First-principles data

CaCuRbS₂ (space group Cmme) was studied in TM (remark: doubtful), where its hole conductivity effective mass (directional harmonic mean) equals 1.872 m_0.

Within mTASK, C₆H₂B₂Cl₂S₄ (space group P-1) (under an applied pressure of 2 GPa) (remark: doubtful) is found to have a hole conductivity effective mass (directional harmonic mean) of 0.961 m_0.

Within BLYP, HfGaAlMgO₆ (space group R3) (remark: doubtful) is found to have a hole conductivity effective mass (directional harmonic mean) of 2.843 m_0.

CsScTe₂O₈ (space group P-3m1) (constrained to the ScCsSe₂O₈ lattice) was studied in DFT (r2SCAN) (remark: doubtful), where its hole conductivity effective mass (directional harmonic mean) equals 2.949 m_0.

Within DFT (r2SCAN), Al₄PbBaO₈ (space group Pm) (remark: doubtful) is found to have a hole conductivity effective mass (directional harmonic mean) of 1.698 m_0.

Within rMS-RPBEl, ScPS4 (space group P-1) (-2.25% biaxial strain in the (001) plane) (remark: doubtful) is found to have a hole conductivity effective mass (directional harmonic mean) of 1.211 m_0.

Ca2LaNbO6 (space group P21/c) (+1% uniaxial strain along [001]) was studied in TASK (remark: doubtful), where its hole conductivity effective mass (directional harmonic mean) equals 3.096 m_0.

Within BEEF-vdW, Pb2Zn3S5 (space group R3m) (at 3 GPa) is found to have a hole conductivity effective mass (directional harmonic mean) of 0.648 m_0.

Within HSE06+D3(BJ), C₇H₇ClO₄ (space group P-1) (remark: doubtful) is found to have a hole conductivity effective mass (directional harmonic mean) of 4.454 m_0.

Within DFT (r2SCAN), Ba4BiTe2Br (space group I4/mmm) is found to have a hole conductivity effective mass (directional harmonic mean) of 0.372 m_0, an arithmetic mean of the Voigt and Reuss shear moduli of 16.16 GPa, an aggregate Young's modulus Y (VRH) of 40.48 GPa, a C11 of 69.49 GPa and a C12 of 8.26 GPa.

ilmenite-type ZnSnO3 (space group R-3) (+1% uniaxial strain along [0001], other dimensions held) was studied in DFT (PBEsol), where its hole conductivity effective mass (directional harmonic mean) equals 2.462 m_0, its strain energy equals 0.589 meV/atom and its uniaxial tensile stress (negative in compression) equals 2.098 GPa.

Within DFT (PBEsol), ZnNi₃O₇ (space group R-3) (+1% (0001) biaxial strain) (remark: doubtful) is found to have a hole conductivity effective mass (directional harmonic mean) of 5.381 m_0.